We ran r2SCAN on a neutral Ru-on-Sc antisite in ScRuPtSn [I-4m2] (32-atom cell) and found that its near-Fermi-level density of states (DOS, window half-width ≈ 0.4 eV) is 0.372 states/eV per atom. We ran HSE06 on a neutral Sc vacancy (next to 3 S and 3 Se) in Sc4SeS3 [P63/mmc] (48-atom cell) and found that its near-Fermi-level density of states (DOS, window half-width ≈ 0.4 eV) is 0.356 states/eV per atom. When Y6LiCu11Sn3Ge9 [P2, monoclinic] is calculated with AM05, the near-Fermi-level density of states (DOS, window half-width ≈ 0.4 eV) is 0.323 states/eV per atom. We ran HSE06 on Pt substituting for Pd in PdNi3GeSi [P3m1] (1 in 6) and found that its near-Fermi-level density of states (DOS, window half-width ≈ 0.4 eV) is 0.333 states/eV per atom. We ran r2SCAN on Co at the Si position (Co_{Si}) (site 7 of 7) in Sn8Si7C [P1, triclinic] (1 in 14) and found that its near-Fermi-level density of states (DOS, window half-width ≈ 0.4 eV) is 0.215 states/eV per atom. We ran rMS-RPBEl on Cd at the Al position (Cd_{Al}) (site 3 of 4) in GaAl2N2As [P3m1, trigonal] (1 in 16) and found that its near-Fermi-level density of states (DOS, window half-width ≈ 0.4 eV) is 0.076 states/eV per atom. When Ta at the Zr position (Ta_{Zr}) (next to 12 Co, 1 Nb and 3 Zr) in Zr3NbCo8 [R3m, rhombohedral] (16.7% Ta) is calculated with r2SCAN-L, the near-Fermi-level density of states (DOS, window half-width ≈ 0.4 eV) is 1.334 states/eV per atom. We ran HSE06 on Mg at the Ag position (Mg_{Ag}) in Pt3Ag [I4/mmm, tetragonal] (1 in 8) and found that its near-Fermi-level density of states (DOS, window half-width ≈ 0.4 eV) is 0.750 states/eV per atom. When NbMnPd14 [P4/mmm] is calculated with r2SCAN+rVV10, the near-Fermi-level density of states (DOS, window half-width ≈ 0.4 eV) is 0.923 states/eV per atom, the spin polarization around the Fermi energy is -5.82 % and the maximum local spin moment is 4.231 Bohr magnetons. We ran r2SCAN+SOC on Br at the S position (Br_{S}) in Sc4As2SeS [P2/m, monoclinic] (1 in 4) and found that its near-Fermi-level density of states (DOS, window half-width ≈ 0.4 eV) is 0.430 states/eV per atom. We ran r2SCAN on Mg2Pt4AlSi3 [P-4m2, tetragonal] and found that its near-Fermi-level density of states (DOS, window half-width ≈ 0.4 eV) is 0.383 states/eV per atom. We ran HSE06 on neutral Pt on the Y site (Pt_{Y}) in YRhPtSi2 [P4/nmm, tetragonal] (40-atom cell) and found that its near-Fermi-level density of states (DOS, window half-width ≈ 0.4 eV) is 0.257 states/eV per atom. We ran rVV10 on ZrNbTe4 [P-3m1, trigonal] and found that its near-Fermi-level density of states (DOS, window half-width ≈ 0.4 eV) is 0.528 states/eV per atom. When Sr3Ru4Sn4 [I-42m, tetragonal] is calculated with HSE06, the near-Fermi-level density of states (DOS, window half-width ≈ 0.4 eV) is 0.510 states/eV per atom. When Ag3Cu [P4/nmm, tetragonal] is calculated with SOGGA, the near-Fermi-level density of states (DOS, window half-width ≈ 0.4 eV) is 0.292 states/eV per atom. We ran r2SCAN on Ru substituting for Au in Au [Fm-3m] (1 in 27) and found that its near-Fermi-level density of states (DOS, window half-width ≈ 0.4 eV) is 0.417 states/eV per atom.